Within a learned potential, quasi-harmonic to first order, on a structure that the potential relaxed and DFT didn't, BeMnAl2O6 in No. 62 is found to have a coefficient of linear thermal expansion parallel to c at 300 K (machine learning force field) of 5.8 ppm/°C.